According to BEEF-vdW on rescaled rev-vdW-DF2 geometries, the Ag_Ti defect 0.4 Å beneath the Si/Ti-terminated (210) surface of TiSi (lattice constants b < c < a) (remark: the same calculation in rev-vdW-DF2 missed its lab check on pure metals) has a formation energy of substitutional Ag on the Ti site (referenced to the elemental solids) of 1.53 eV and a segregation energy relative to the equivalent site 5.1 Å below the surface (negative if this site is favored) of -1.86 eV.
According to RPBE on rescaled rev-vdW-DF2 geometries, Ag-for-Si substitution at one site in the top plane of the Si-terminated C49-TiSi2(021) surface (cell axes ordered a < c < b) (remark: the same calculation in rev-vdW-DF2 missed its lab check on pure metals; the real surface would probably be partly covered by its own adatoms) has a formation energy of substitutional Ag on the Si site (referenced to the elemental solids) of 0.30 eV and a segregation energy relative to the equivalent site 5.4 Å below the surface (negative if this site is favored) of -1.37 eV.
At the RPBE on rescaled rev-vdW-DF2 geometries level, Mn-for-Ti substitution at one site 2.2 Å below the TiN(100) surface (remark: the same calculation in rev-vdW-DF2 missed its lab check on pure metals) shows a substitution energy E_sub (references: gas-phase Mn atom, bulk solid Ti) of -0.34 eV and a segregation energy relative to the equivalent site 4.2 Å below the surface (negative if this site is favored) of -0.20 eV.
At the r²SCAN+rVV10 on rescaled rev-vdW-DF2 geometries level, substitutional Mn at a site 5.2 Å below the Mo(111) surface (remark: the same calculation in rev-vdW-DF2 missed its lab check on pure metals) shows a substitution energy E_sub (references: gas-phase Mn atom, bulk solid Mo) of -2.79 eV.